DFT results

- SiZnZr4 (P4/mcc): DFT (r2SCAN) density of states at the Fermi energy 0.97 per eV per atom
- RbAuSeS2 (C2/c): r2SCAN+rVV10 per-atom electron population of the occupied Rb(4p) states 6.0, mean energy of the filled rubidium 4p states measured from the valence band edge -10.54 eV, per-atom electron population of the occupied Au(5d) states 9.6, mean energy of the filled gold 5d states measured from the valence band edge -3.15 eV, per-atom electron population of the occupied Se(4p) states 4.1, mean energy of the filled selenium 4p states measured from the valence band edge -3.08 eV
- Mn5MoV4 (P4/mmm): DFT (r2SCAN) real relative permittivity (n² − k²) at 633 nm 5.6, imaginary part of the dielectric function at 633 nm 19
- IrZn3 (I4/mmm), 193Ir Mössbauer spectroscopy: DFT (r2SCAN) iridium isomer shift referenced to metallic iridium -0.84 mm/s
- ScTi2O5 (Cc): r2SCAN+U atomic volume 11.3 Å³ per atom
- CaS8Zr4 (R-3m): DFT (r2SCAN) calcium electric field gradient (V_zz) -0.76 ×10²¹ V/m², asymmetry parameter of the electric field gradient at Ca 0.00, magnitude of the Ca quadrupole coupling constant 0.753 MHz, highest nuclear quadrupole resonance frequency of calcium 0.161 MHz
- C28H32O4S2 (P-1): r2SCAN+rVV10 electron mass 12° off the a-axis 2.3 m_0, m_e* at 12° from the (010) plane normal 11 m_0
- BiSb2Sc4Te (P2/m): r2SCAN+rVV10 heat of formation -1.13 eV atom⁻¹
- Y6Ni2Cu (Immm): DFT (r2SCAN) reflectivity (450 nm) 52 %, reflectivity (550 nm) 56 %, reflectivity (633 nm) 57 %, reflectivity (650 nm) 57 %
- F6OsPb (P-1): DFT (r2SCAN) atomic volume 15.8 Å³ per atom
- SrCaSn2O6 (Pmn21): DFT (r2SCAN) conduction-band effective mass 0.40 m_0
- Rh3Sr3Zn (Cmcm): DFT (r2SCAN) avg. Bader vol. (Sr) 20.0 Å3, avg. Bader vol. (Rh) 28.3 Å3, avg. Bader vol. (Zn) 20.3 Å3
- cryolite-type CrF6Na3: r2SCAN+U chromium electric field gradient (V_zz) -0.41 ×10²¹ V/m², asymmetry parameter of the electric field gradient at Cr 0.79, magnitude of the Cr quadrupole coupling constant 1.48 MHz, highest nuclear quadrupole resonance frequency of chromium 0.811 MHz
- Na2LiRhO4 (P2/m): r2SCAN shifted to the HSE06 gap principal index of refraction at λ = 589 nm with vibration direction 49° from c 2.29, b-axis refractive index at 589 nm 2.55, index of refraction at 589 nm along a principal axis tilted 31° from a 3.54
- B3Ba3O9V (R-3): r2SCAN+U heat of formation -2.99 eV atom⁻¹
- SrAu3In4 (P4/mmm): DFT (r2SCAN) nearest-neighbour Au–Au distance 2.71 Å, distance between the nearest gold and indium atoms 2.82 Å, distance between the nearest strontium and gold atoms 3.50 Å